{"formula": "pair of neutral Ag and I atoms in vacuum", "case": "lowest state found, classical two-body scattering using the repulsive portion of V(R), COM collision energy", "xc": "scalar-relativistic PBE0", "remark": "not checked against measurements", "diffusion cross-section Q⁽¹⁾ at E = 100 eV [Å²]": 5.38, "diffusion cross-section Q⁽¹⁾ at E = 300 eV [Å²]": 3.57, "diffusion cross-section Q⁽¹⁾ at E = 1000 eV [Å²]": 2.03, "diffusion cross-section Q⁽¹⁾ at E = 3000 eV [Å²]": 1.10}
{"formula": "4H-SiC(0001) surface with each topmost Si atom terminated by one H atom", "case": "etch step (*C)2SiF2 + HF(g) + H2O(g) → (*C)SiF3 + *CH + H2O(g) (HF breaking the Si-C back bond, with H2O as the proton's relay; once the site has reacted with 1 HF), simulation box with 0.98 nm² in-plane area", "xc": "HSE06-D3(BJ)//r²SCAN+rVV10", "remark": "on the hexagonally stacked one of this polytype's two terraces", "calculated Eg of the thin slab before reaction, surface states included [eV]": 3.38, "E_HOMO (slab, before reaction, vs. vacuum) [eV]": -6.77, "lowest unoccupied level of the slab relative to the vacuum level before reaction [eV]": -3.40}
{"formula": "α-quartz SiO2", "sg": "P3221", "case": "P on Si's site next to a vacancy of O, charge 0, spin 1/2, about C1 symmetry, nucleus: O with 2 Si at 1.62 to 1.64 Å, 1.64 Å from the atom with the most spin", "xc": "r²SCAN on HSE06 geometries", "quadrupolar coupling constant χ of oxygen-17 [MHz]": -5.49, "∫(ρ↑ − ρ↓) dV over the atom's Voronoi cell [electrons]": 0.021}
{"formula": "BuSH adsorbed on bare α-MoO3(010)", "case": "adsorbed without dissociation, 0.77/nm²", "xc": "r²SCAN+rVV10", "remark": "the gap nearly closes, so it's sensitive to the cell and method", "closest-contact distance between adsorbate S and surface O atoms not bonded to each other [Å]": 3.17}
{"formula": "zincblende GaAs", "sg": "No. 216", "case": "rhenium incorporated on the gallium sublattice (Re_Ga), M_tot = 1 μ_B at q = +1, M_tot = 0 μ_B at q = 0", "xc": "DFT-HSE06", "remark": "such barriers missed their lab check, and real ones can be far lower", "Eb,p (classical, CC diagram, q = 0 before capture) [eV]": 0.15, "nonradiative hole capture barrier in the Marcus approximation, charge state 0 before capture [eV]": 0.14}
{"formula": "gas-phase ion-pair formation e⁻ + GaH2(OiPr) → GaH(OiPr)⁺ + H⁻ + e⁻", "xc": "r²SCAN-D4//ωB97X-D3(BJ)", "remark": "not checked against measurements", "thermochemical threshold Eth(0 K) [eV]": 9.44}
{"formula": "gaseous SnMe3(vinyl)", "case": "name: trimethyl(vinyl)tin", "xc": "ωB97M-V//ωB97X-D3(BJ)", "energy change on structural relaxation of the cation after vertical ionization [eV]": -0.82}
{"formula": "SiH3(NMe2) adsorbed on bare monoclinic ZrO2(-111)", "case": "coverage 0.75 per nm², intact", "xc": "RPA@PBEsol//r²SCAN+rVV10", "remark": "not checked against measurements", "ΔE_ads (negative means binding) [eV]": -1.42}